DFT results

r2SCAN meta-GGA gives an O atom (bonded to 2 In and 1 Ga; 3.27 Å from the defect) at interstitial H (charge +1; as a hydroxyl; nearest metals Zn at 2.6 Å, Zn at 2.6 Å, Zn at 2.7 Å, In at 2.9 Å and Ga at 3.1 Å) in a-InGaZnO₄ obtained at a quenching rate of 270 K ps⁻¹ (remark: not checked against measurements; a learned potential made the glass; without the cell's charged background, about 0.2 eV higher per unit of positive charge; with the core hole its sign may differ) an initial-state oxygen 1s core-electron binding energy minus its mean value in the film without defects of -0.09 eV and an initial-state contribution to the O 1s binding energy shift, referenced to the same atom with no defect present of 0.05 eV.